DFT results

[r²SCAN] K2Zr2O5 (C2/m, #12): mean distance between the zirconium site and the 5 closest atoms = 2.057 Å